Calculated properties

1. Ag2CdSiTe4 [I-4]: HSE06 calculated minimum direct band gap 1.48 eV
2. AgPtPS2 [Cmc21]: HSE06 calculated minimum direct band gap 1.30 eV, calculated E_g^SOC 0.94 eV